DFT results

tetragonal Rh3Ni3Cu2Al8 in P4/mmm by HSE06 hybrid DFT -> computed E_g 0.00 eV